Computed values

[hybrid DFT (HSE06)] diamond cubic Si in Fd-3m, Au on Si's site, charge +1, spin 1, about Cs symmetry, nucleus: Si with 4 Si at 2.35 to 2.36 Å, 5.91 Å from the atom with the most spin, mean of 3 alike (remark: the ground state is unsure; the isotropic part lacks core polarization): smallest-magnitude principal value of the ²⁹Si hyperfine tensor = -5.47 MHz, ²⁹Si A-tensor principal component of second-largest magnitude = -5.78 MHz, largest-magnitude principal component of A(²⁹Si) = -12.6 MHz